| compound | symmetry | functional | energy to give off solid Mg [eV per Mg atom] | mass that the first step gives off as Mg [%] |
|---|---|---|---|---|
| Mg2Rh3Si | Cmmm | r2SCAN meta-GGA | 1.14 | 8.6 |
| magnesium rhodium antimonide Mg5Rh6Sb | Immm | r2SCAN meta-GGA | 0.98 | 4.8 |